Computed values

According to r²SCAN, a (10-17) slab of rhombohedral Ag<sub>3</sub>Pd<sub>4</sub> in R-3m (remark: on (10−17), next to Ag and Pd) has a r2SCAN energy of O<sub>2</sub> fragments coadsorbed on neighboring sites of -1.86 eV.